Simulation summary

dissociation of adsorbed HCOOH into adsorbed COOH and H on C₂H₅-precovered Ru(0001) (4.9 C₂H₅ per nm²), slab area 1.02 × 10⁻¹⁴ cm² per cell by rev-vdW-DF2 (remark: this method missed its lab check on clean surfaces' barriers; the layer has a lower arrangement that the search missed; the search may have missed a lower arrangement of the layer; the barrier may be far too high, as the top wasn't joined to the reactant; no saddle, as the path falls straight to the products) → top of the proposed energy profile, referenced to the adsorbed reactant 0.27 eV, peak energy of the proposed pathway relative to the adsorbed products at infinite separation 1.02 eV
RhCl(PF₃)₂(ads) → RhCl(PF₃)(ads) + PF₃(ads) on Rh(211) by r2SCAN+rVV10//rev-vdW-DF2 (remark: the same calculation in rev-vdW-DF2 missed its lab check; a bond is so stretched that an adsorbate may be little more than its pieces; it probably has a faster way to split; no saddle, as the path falls straight to the products; the slab's lower magnetic state isn't used) → top of the proposed energy profile, referenced to the adsorbed reactant 0.14 eV
reaction Ir(EtCp)(CO)2* → Ir(CO)2* + (EtCp)* on Ir(111) precovered with 5.6 NH per nm², slab area 1.61 × 10⁻¹⁴ cm² per cell by r2SCAN+rVV10//rev-vdW-DF2 (remark: the same calculation in rev-vdW-DF2 missed its lab check on clean surfaces' barriers; the layer rearranges into a higher form than its reference, and a lower one may exist; an adsorbate's ring lies on the surface, and has nearly left its metal; the layer has a lower arrangement that the search missed; the barrier may be too high, as the path starts above the reactants' lowest state; the search may have missed a lower arrangement of the layer; no saddle, and the path may rise further) → top of the proposed energy profile, referenced to the adsorbed reactant 0.90 eV